Compound  Symmetry  Case  Theory  Remark  Result
BaScAuSe3 (barium scandium gold selenide)  P2_1/m  (010) facet, t_film = 6.1 Å  TASK  -  calculated smallest direct gap 1.717 eV
(100)-oriented YB2C surface  Pbam  t_film = 13.4 Å  r2SCAN  -  density of states within about 0.2 eV of the Fermi level 0.174 states/eV per atom
Ni2V2O7  C2/m  -  PBEsol  -  magnetic moment 0.36 μB/atom
WCr2PtN (tungsten chromium platinum nitride)  P4/mmm  neutral vacant chromium site, 40-atom supercell  PBEsol  -  density of states within about 0.4 eV of the Fermi level 0.873 states/eV per atom; spin polarisation near the Fermi level 0.46 %; largest spin moment on one atom 1.197 μB
intermetallic CuBi  -  germanium replacing bismuth (11-fold site) in a sheet, on 1 of 16 sublattice sites  PBEsol  doubtful  substitution energy 0.33 eV
intermetallic ScAg2Zn  P4mm  -  PET-OMAD-S (machine-learned potential)  -  formation energy -0.21 eV/atom
CaScPt2Al  I-4m2  (100) surface, 8.3 Å film  PBEsol  -  work function 3.48 eV
intermetallic MnCoPd3Ni3  P4mm  vanadium replacing manganese, on 1 of 4 sublattice sites  PBEsol  -  density of states within about 0.4 eV of the Fermi level 1.211 states/eV per atom; spin polarisation near the Fermi level -44.58 %; net spin moment of the cell 26.89 μB; largest spin moment on one atom 3.445 μB